According to r2SCAN, InGaAl₂P₂Sb₂ (space group Pm, #6) has a conduction-band effective mass of 0.16 m_e.